Compound	Symmetry	Case	Method	Result
monoclinic hafnia	P2_1/c, No. 14	complex formed by Hf-site Sc and O-site C (Sc_Hf–C_O), charge 0, spin 1/2, on the O site with 3 Hf at a mean 2.08 Å, about C1 symmetry, nucleus: O with 4 Hf at 2.11 to 2.27 Å, 2.55 Å from the atom with the most spin	HSE06	isotropic hyperfine interaction with the oxygen-17 nucleus -13.5 MHz; axial component of the ¹⁷O hyperfine tensor, (A∥ − A_iso)/2 -4.19 MHz; net spin within the atom's Voronoi cell 0.031 electrons; s-projected spin magnetization within the atom's PAW sphere 0.002 electrons; atomic p spin population ρ_p (PAW sphere) 0.018 electrons
monoclinic zirconium dioxide	-	complex formed by Zr-site Y and O-site C (Y_Zr–C_O), charge 0, spin 1/2, on the O site with 3 Zr at a mean 2.09 Å, about C1 symmetry, nucleus: O with 1 C at 1.44 Å and 3 Zr at 2.24 to 2.26 Å, 1.44 Å from the atom with the most spin	DD-PBE0 on HSE06 geometries	isotropic hyperfine interaction with the oxygen-17 nucleus -8.77 MHz; axial component of the ¹⁷O hyperfine tensor, (A∥ − A_iso)/2 -12.2 MHz; ¹⁷O quadrupolar coupling constant C_Q -7.15 MHz; net spin within the atom's Voronoi cell 0.075 electrons
theta-aluminum oxide	-	complex formed by Al-site Mg and Al-site Hf (Mg_Al–Hf_Al), charge -1, spin 1/2, on the Al site with 6 O at a mean 1.93 Å and the Al site with 6 O at a mean 1.93 Å, about C1 symmetry, nucleus: O with 3 Al at 1.78 to 1.83 Å, 3.18 Å from the atom with the most spin	DD-PBE0 on HSE06 geometries	isotropic hyperfine interaction with the oxygen-17 nucleus -99.2 MHz; axial component of the ¹⁷O hyperfine tensor, (A∥ − A_iso)/2 -9.52 MHz; ¹⁷O quadrupolar coupling constant C_Q 3.55 MHz; net spin within the atom's Voronoi cell 0.080 electrons